Computed values

MgTaRu2 intermetallic (Fm-3m) | N12 | V/N 15 Å³/atom
AlAgMo2O8 (P-3m1), on the lattice of ScAgMo2O8 | r2SCAN+rVV10 | CBM effective mass 2.15 m0
Au2As2SeS (Pc) | r2SCAN+D3(BJ) | lattice parameter a 5.712 angstrom | lattice parameter b 5.888 angstrom | unit cell dimension c 8.052 angstrom | density ρ 8.032 g cm⁻³ | mean NN distance 2.375 angstrom | β (conventional cell) 91.15 °
ordered SnS0.2Te0.8 (R3m), +1% biaxial strain in the (11-20) plane | PBEsol | lattice parameter a 4.403 angstrom | unit cell dimension c 53.69 angstrom | density ρ 6.328 g cm⁻³ | mean NN distance 2.991 angstrom | minimum distance from Sn to its nearest neighbors 2.783 angstrom | distance from tin to the furthest atom in its first coordination sphere 3.292 angstrom